| Compound | Method | Remark | Reaction barrier referenced to the separately adsorbed reactants [eV] |
|---|---|---|---|
| elementary step Rh(CH3)Cl2* + H* → RhCl2* + CH4* on Rh(111) | optB88-vdW//rev-vdW-DF2 | the same calculation in rev-vdW-DF2 missed its lab check | 0.52 |
| cyclo[C(CHCH2)CHCHCHCHCH]_ad + O_ad → cyclo[C(CHCH)CHCHCHCHCH]_ad + OH_ad on the (10-15) surface of Ru | r2SCAN+rVV10//rev-vdW-DF2 | the same calculation in rev-vdW-DF2 missed its lab check | 1.63 |
| cyclo[C(CHCH3)CHCH(O)CHCHCH]_ad + O_ad → cyclo[C(CHCH2)CHCH(O)CHCHCH]_ad + OH_ad on the (111) surface of Mo | rev-vdW-DF2 | this method missed its lab check | 0.90 |